An O atom (bonded to 3 Ga at 1.85 to 2.00 Å) (the lower in coupling of 2 such) in amorphous-phase Ga2O3 (defect-free, melt-quenched sample 5) was studied in DFT (r2SCAN) (remark: such values missed their lab check; a learned potential made the glass), where its nuclear quadrupole coupling constant C_Q of ¹⁷O equals 5.11 MHz and its asymmetry ηQ of the quadrupole coupling tensor equals 0.46.

the reaction Rh(MeCp)(chd)* → Rh(chd)* + (MeCp)* on Rh(211) precovered with 7.9 NH per nm² (1.78 nm² cell, chd: 1,3-cyclohexadiene) was studied in harmonic transition-state theory on rev-vdW-DF2 (remark: this method missed its lab check on clean surfaces' barriers; getting through the layer probably has a higher barrier; may be too fast, as any rise to the separated fragments isn't counted), where its log₁₀ of the forward rate constant kf (s⁻¹) at 200 °C equals 3.7, its log₁₀ of the forward rate constant kf (s⁻¹) at 300 °C equals 5.0, its log₁₀ of the forward rate constant kf (s⁻¹) at 400 °C equals 5.9 and its common logarithm of the reaction probability per surface collision from the gas phase at 300 °C, layer blocking not included equals -4.3.

Within r2SCAN+rVV10, the etch step H(g) → H (on the site's own Si), with the surface's Si-Ge parted (the first reaction of H• near the Si-Ge back bond of (*Ge)(*GeCl)(*Si)SiCl) on Si0.5Ge0.5(100)-(2×1), with one Cl on each dimer atom (1.22 nm² surface cell) (remark: one random arrangement of the alloy; the saddle may be that of another motion) is found to have a zero-point vibrational energy correction to the barrier from the adsorbed state of 0.00 eV and a zero-point correction to the apparent activation barrier, measured from the separated reactants of 0.03 eV.

the gas-phase protolysis Rh(C2H4)2(acac) + HBr → Rh(C2H4)2Br + Hacac (Hacac: acetylacetone (enol), acac: acetylacetonate) was studied in ωB97X-D3(BJ), where its length of the reacting Rh–O bond in the first reactant equals 2.05 Å, its Mayer bond order of the reacting Rh-O bond in the first reactant equals 0.72, its first reactant's Hirshfeld charge on rhodium equals 0.36 e, its separation between the H and Br atoms of the second reactant's reacting bond equals 1.42 Å and its MBO of the reacting H–Br bond in reactant 2 equals 0.99.